The Lu_{Hf}–Ta_{Hf} complex in m-hafnia (charge +1, spin 1/2, about C1 symmetry, nucleus: Lu with 7 O at 2.15 to 2.33 Å, part of the defect, 2.33 Å from the atom with the most spin) was studied in HSE06 (remark: the isotropic part lacks core polarization), where its principal hyperfine value of Lu-175, smallest in magnitude equals -21.3 MHz, its principal ¹⁷⁵Lu hyperfine value (middle in size) equals -22.4 MHz and its principal ¹⁷⁵Lu hyperfine value (largest in size) equals -24.3 MHz.